Computed values

Compound  Symmetry  Case  Theory  Remark  Substitutional energy [eV]
PdCd3  Pm-3m  Pt incorporated on the Pd sublattice (PtPd), substitution level 1/8  SCAN  doubtful: it includes the strain energy of another functional's geometry  0.1
ordered Zr0.5Ti0.5Se2  -  Sb incorporated on the Se sublattice (SbSe) (next to 2 Ti and 1 Zr) in a sheet, substitution level 1/24  r2SCAN meta-GGA  -  2.4
BN  Fmm2  O incorporated on the N sublattice (ON), +0.75% (010) epitaxial strain, dopant fraction 1/12  DFT-LDA  doubtful: it includes the strain energy of another functional's geometry  0.9
Sn4As3  R-3m  Sb incorporated on the As sublattice (SbAs) (site 1 of 2), substitution level 1/12  DFT (PBEsol)  -  0.2
ordered WS1.75Te0.25  P3m1  Br incorporated on the S sublattice (BrS) (site 2 of 7), substitution level 1/21  SevenNet-l3i5 (machine-learned potential)  doubtful: it includes the strain energy of another functional's geometry  0.9
1T-PtSe2  P-3m1  S incorporated on the Se sublattice (SSe), substitution level 1/18  rev-vdW-DF2  doubtful: it includes the strain energy of another functional's geometry  -0.2
Ni3S4  I41/amd  Mg incorporated on the Ni sublattice (MgNi) (4-fold site), substitution level 1/12  DFT-LDA  doubtful: it includes the strain energy of another functional's geometry  0.0
SnOS  P213  Sc incorporated on the Sn sublattice (ScSn), substitution level 1/8  revTPSS  doubtful: it includes the strain energy of another functional's geometry  -3.3
CaRh2  Fd-3m  Pt incorporated on the Rh sublattice (PtRh), substitution level 1/16  DFT (PBEsol)  doubtful: it includes the strain energy of another functional's geometry  -1.0
rock-salt KCl  Fm-3m, no. 225  Rb replacing K, 1 in 16  PBE+D3(BJ)  -  0.1
ZrHg3  Pm-3m  Cu incorporated on the Zr sublattice (CuZr), substitution level 1/8  DFT (PBEsol)  -  1.8
wurtzite MgO  P63mc  Ga incorporated on the Mg sublattice (GaMg), substitution level 1/18  PET-MAD-S 1.6 (machine-learned potential)  -  2.8
GeCu2O4  Fddd  Sb incorporated on the Ge sublattice (SbGe), substitution level 1/4  PBE+D3  doubtful: it includes the strain energy of another functional's geometry  1.7
Ru3CoNi4  P2/m  Cu substituting for Ni (next to 4 Ni and 8 Ru), 1 in 16  DFT (PBEsol)  -  0.4
Ge3Sc2Se3Te3  P-1  S substituting for Se (6-fold site), 1 in 9  DFT-LDA  -  -0.2
TiAl3  C2/m  Mn incorporated on the Ti sublattice (MnTi), substitution level 1/6  DFT (PBEsol)  -  0.5
In2Ga2SSe3  P3m1  Zn incorporated on the Ga sublattice (ZnGa) (site 2 of 2), substitution level 1/8  PBE+D3(BJ)  doubtful  0.6
Ti2AuCuSi4  P-4m2  Ta incorporated on the Ti sublattice (TaTi), substitution level 1/8  MACE-MPA-0 (machine-learned potential)  -  0.4
PbAs2O6  P-31m  Ge incorporated on the As sublattice (GeAs), substitution level 1/6  SevenNet-l3i5 (machine-learned potential)  -  -0.5
Tl3AsS3  R3m  Se substituting for As, 1 in 4  optB86b-vdW  doubtful: it includes the strain energy of another functional's geometry  1.5
B19 TiPt  Pmma  Zn incorporated on the Pt sublattice (ZnPt), substitution level 1/16  DFT (PBE)  -  1.3
TiNb2TaC4  P2/m  Hf substituting for Ta, 1 in 4  DFT (PBEsol)  -  -0.5
InGa2As3  P21  Si incorporated on the Ga sublattice (SiGa) (site 1 of 2), substitution level 1/8  DFT (PBEsol)  doubtful  1.0
TiNbAl6  C2/m  Ge incorporated on the Al sublattice (GeAl) (next to 8 Al, 1 Nb and 3 Ti), substitution level 1/18  DFT (PBE)  doubtful: it includes the strain energy of another functional's geometry  0.2